Simulation summary

[r2SCAN] Sc₃Si₅ on germanium(001): specific interface energy γ_i = 0.332 J/m2
[a dielectric-dependent hybrid with spin–orbit coupling] interface of strontium stannate with Ba₀.₅Sr₀.₅Zr₀.₇₅Sn₀.₂₅O₃, pseudomorphic on SrHf₀.₇₅Ti₀.₂₅O₃(001) (remark: this method failed a lab check: barrier for electrons): band offset CBM(Ba₀.₅Sr₀.₅Zr₀.₇₅Sn₀.₂₅O₃) − CBM(SrSnO₃) = 1.95 eV
[r2SCAN+rVV10] orthorhombic thallium fluoride (100)/orthorhombic cesium lead bromide (010) interface: work of separation = 0.287 J/m2, minimum atom–atom distance between film and substrate = 3.28 Å, interface dipole barrier = -0.352 eV
[r2SCAN+rVV10 with HSE06 band edges] hexagonal YCuO₂(112̄2) on top of tetragonal silver aluminum selenide (101): band offset VBM(YCuO₂) − VBM(AgAlSe₂) = -0.387 eV, band offset CBM(YCuO₂) − CBM(AgAlSe₂) = 1.23 eV
[r2SCAN+rVV10 with HSE06 band edges] cubic SiC₂N₄(100) on top of rhombohedral indium monoselenide (0001): band offset VBM(SiC₂N₄) − VBM(InSe) = -1.69 eV, band offset CBM(SiC₂N₄) − CBM(InSe) = 2.75 eV
[r2SCAN+rVV10] tetragonal tin(100)/tetragonal Ti₅Te₄(100) interface, coincidence cell 3: work of separation = 0.418 J/m2, minimum atom–atom distance between film and substrate = 2.87 Å, contact potential difference Φ(Sn) − Φ(Ti₅Te₄) = 0.342 eV
[r2SCAN+rVV10 with HSE06 band edges] film of cubic scandium antimonide (100) on tetragonal silver aluminum selenide (110) (remark: this method failed a lab check: a barrier's change between two metals on one substrate): Schottky barrier Φ_n = 0.733 eV, Schottky barrier Φ_p = 1.58 eV
[r2SCAN+rVV10 with HSE06 band edges] rhombohedral alumina(0001) on top of cubic gallium arsenide (111)B: band offset VBM(Al₂O₃) − VBM(GaAs) = -2.91 eV, band offset CBM(Al₂O₃) − CBM(GaAs) = 3.99 eV [measured: the interface of GaAs with Al2O3: valence band offset = 3.67 eV (GaAs's edge is the higher, film, HR-XPS core-level), conduction band offset = 2.09 eV (Al2O3's edge is the higher, (100) face, ALD film on S-passivated n-GaAs, XPS and energy loss)]
[r2SCAN+rVV10] rhombohedral barium hexafluorosilicate (112̄0)/tetragonal tellurium dioxide (101) interface: work of separation = 0.281 J/m2, minimum atom–atom distance between film and substrate = 2.59 Å, interface dipole barrier = 0.166 eV
[HSE06 with spin–orbit coupling] Al0.125Ga0.875As/In0.25Ga0.75As0.9375P0.0625 on In0.25Ga0.75As0.9375P0.0625(001): band offset CBM(In₀.₂₅Ga₀.₇₅As₀.₉₃₇₅P₀.₀₆₂₅) − CBM(Al₀.₁₂₅Ga₀.₈₇₅As) = -0.252 eV, band offset VBM(Al₀.₁₂₅Ga₀.₈₇₅As) − VBM(In₀.₂₅Ga₀.₇₅As₀.₉₃₇₅P₀.₀₆₂₅) = 0.000428 eV, computed band gap of Al₀.₁₂₅Ga₀.₈₇₅As = 1.21 eV, computed band gap of In₀.₂₅Ga₀.₇₅As₀.₉₃₇₅P₀.₀₆₂₅ = 0.955 eV
[r2SCAN+rVV10] Pnma ZrGe(001) on I4/mmm Ba4Sb2O(001): minimum atom–atom distance between film and substrate = 3.04 Å, interface dipole barrier = 0.918 eV
[r2SCAN+rVV10] fcc platinum(110)/rhombohedral barium titanate (112̄0) interface (remark: this method failed a lab check: work of separation): work of separation = 1.57 J/m2